We ran PET-MAD-S 1.6 (machine-learned potential) on AuCuIn2O4 in P-6m2, #187 (remark: without LO-TO splitting) and found that its top zone-centre optical mode is 698 cm⁻¹.

We ran r2SCAN on Ni5Al3 in Cmmm, #65 (ε_biax = +1% in the (010) plane) and found that its d_max from Ni to its first coordination shell is 2.962 Å and its out-of-plane strain ε⊥ for the (010) orientation is -1.065 %.